V8O19 [P1] by r²SCAN => volume 11.3 Å³ per atom
Zn3MgO4 [I-42m, No. 121] by r²SCAN => bulk modulus 143 GPa